Computed values

According to transition-state theory on ωB97M-V//PBE0-D3(BJ), the gas-phase reaction Nb(OEt)5 + SiH4 → NbH(OEt)4 + SiH3(OEt) (remark: not checked against measurements; the saddle lies below the separated products; a lower saddle may have been missed) has a log10 of the rate per molecule in s⁻¹ at a co-reactant partial pressure of 100 Pa and 200 °C of -1.5, a log10 of the rate per molecule in s⁻¹ at a co-reactant partial pressure of 100 Pa and 300 °C of -0.9 and a log10 of the rate per molecule in s⁻¹ at a co-reactant partial pressure of 100 Pa and 400 °C of -0.5.
According to r²SCAN, an O atom (neighbours Ga at 1.86 Å (which has 4 O), Zn at 1.95 Å (4 O), In at 2.04 Å (5 O); 2.72 Å from the defect) at interstitial H (charge -1; as H on metal; nearest metals Ga at 1.7 Å, Zn at 1.7 Å, Zn at 3.4 Å, In at 3.6 Å and Zn at 3.6 Å) in low-density non-crystalline InGaZnO4 (mass density 4.75 g/cm³) (remark: not checked against measurements; a learned potential made the glass; usually not the lowest form at this charge; without the cell's charged background, about 0.2 eV higher per unit of positive charge; with the core hole its sign may differ) has a ΔE_B(O 1s, initial state) with respect to the pristine-film O average of -0.67 eV and a change in the atom's initial-state O 1s binding energy on introducing the defect of -0.64 eV.
According to r2SCAN on r2SCAN+rVV10 geometries, a C atom (bonded to 3 H and Al; one of 2 alike) of intact adsorbed AlMe2Cl on TiN(111), with a full layer of O in the places of the next N, and H on one O in three (coverage 1.08 per nm²) (remark: an idealized termination) has an initial-state Bader charge of C (no core hole) of -0.73 e.
At the PBE0-D3(BJ)/SMD//B3LYP-D4 with no outer waters level, the aqueous equilibrium [Ni(H2O)6]²⁺ + CH4N2O ⇌ [Ni(CH4N2O)(H2O)5]²⁺ + H2O (ligand, in any protonation state: urea) (remark: the same calculation in ωB97M-V/SMD missed its lab check; the method's mean absolute error on like measurements is 8.8 log units) shows a log10 K_assoc at T = 25 °C of 1.5.
At the HSE06 level, B on Mg's site next to F on O's site in MgO (Fm-3m) (in its lowest form at each charge) (remark: not checked against measurements) shows a relaxation volume in charge state +2 with the Fermi level at the valence band maximum of 5.5 Å^3, a relaxation volume at charge +2, Fermi level at the bottom of the conduction band of 26.2 Å^3, a lowest (most negative or least positive) strain derivative of the formation energy among defect orientations, (001) biaxial tension, charge state +2, Fermi level at the valence band maximum of -104 meV/%, an upper bound over defect orientations of the formation energy change per unit tensile biaxial strain in the (001) plane, charge +2, Fermi level at VBM of -65 meV/%, a minimum ∂E_form/∂ε over orientations, uniaxial tension along [110] with lateral relaxation, charge state +2, Fermi level at E_v of -71 meV/% and a formation energy change per unit tensile strain under [110] uniaxial stress, highest value over orientations, q = +2, E_F at the valence band maximum of -9 meV/%.
According to HSE06, O_i in a-In-Ga-Zn-O (In:Ga:Zn = 2:3:1) (site of a peroxide dumbbell at defect charge 0, one O lying 1.97 Å from Ga and 2.33 and 2.58 Å from two In, its partner 2.29 and 2.43 Å from two In) (remark: a learned potential made the glass; not checked against measurements, and a related check on crystals missed; a single hole may be bound too weakly; one site in one model) has an effective U of the defect of -0.53 eV.
At the r²SCAN level, an In atom (neighbours O at 2.12, 2.16, 2.19, 2.19, 2.32 and 2.37 Å; nearest metal Zn at 2.97 Å; 5.64 Å from the defect) at an O vacancy (charge +1; the missing O was bonded to 1 In, 1 Ga and 2 Zn; nearest metals Ga at 1.9 Å, Zn at 2.0 Å, Zn at 2.4 Å, In at 2.6 Å and In at 3.4 Å) in amorphous indium gallium zinc oxide with an atomic ratio of In:Ga:Zn = 3:1:2 (remark: not checked against measurements; a learned potential made the glass; this method's Ga and In couplings were 30 to 70% too small in two measured radicals; the isotropic part lacks core polarization; this form is never the stable one in HSE06) shows a ¹¹⁵In isotropic hyperfine coupling constant of 55.6 MHz, a smallest-magnitude eigenvalue of the In-115 hyperfine matrix of 53.2 MHz, an intermediate-magnitude principal value of the ¹¹⁵In hyperfine tensor of 53.6 MHz and a principal value of A(¹¹⁵In) with the largest magnitude of 59.8 MHz.
According to r2SCAN-D4/SMD//B3LYP-D4, the aqueous oxidation of the Si-Si bond of SiH-Si under the dimer of a nine-atom cage cut from Si(100) and capped with H (a cluster model of silicon) by peracetic acid (etchant conc. 1 M, single-step oxidation, 3 added explicit H₂O) (remark: this method missed its lab check; the change with temperature is unreliable) has a log₁₀(k_TST/s⁻¹) per bond (80 °C, [etchant] = 1 M) of 0.6.
According to LDA, wurtzite Al0.83Sc0.17N with Y on 16.7% of the cation sites (stress-free, one quasi-random Al32Sc8Y8N48 cell) has a c-axis longitudinal acoustic velocity with piezoelectric stiffening of 8.22 km/s.
According to ωB97X-D3(BJ), the gas-phase oxidative addition MoCp(CO)(NO) + H2 → MoH2Cp(CO)(NO) has a r_H–H (reacting bond, reactant 2) of 0.76 Å and a H-H Mayer bond order (reacting bond, second reactant) of 1.00.
At the r²SCAN level, a C substitutional on Hf in m-HfO2 (remark: this charge state isn't settled) shows a C site-projected magnetic moment inside the PAW augmentation sphere, defect charge +3 of 0.00 μB.
At the r2SCAN + transition-state theory with r2SCAN vibrations level, LuSi (Cmcm) (0.2 at.% excess Lu) (remark: this method missed its lab check on diffusion in compounds; a lower path may exist) shows an E_a of Lu net-transport diffusivity (not tracer) at 300 °C, ∥ c of 2.33 eV, a log10 of the mass-transport (non-tracer) diffusion coefficient of Lu along the c axis in cm²/s at 100 °C of -35.5, a log10 of the mass-transport (non-tracer) diffusion coefficient of Lu along the c axis in cm²/s at 300 °C of -24.4, a log10 of the mass-transport (non-tracer) diffusion coefficient of Lu along the c axis in cm²/s at 400 °C of -21.4, a D_0,c(Lu), net-transport diffusivity, not tracer of 0.0001 cm²/s and a ΔV* for Lu diffusion ∥ c (net transport, not tracer) of 0.35 atomic volumes.